Calculated properties

compound	symmetry	theory	remark	E_mix (ref. Ta₂MoOs and V₂MoOs, both Fm-3m) [meV/atom]
Ta-V-Mo-Os compound Ta₃V₅Mo₄Os₄	P-43m, #215	revTPSS	doubtful: it includes the strain energy of another functional's geometry	43.31
Ta-V-Mo-Os compound Ta₅V₃Mo₄Os₄	P-43m, #215	OFR2	doubtful: it includes the strain energy of another functional's geometry	41.73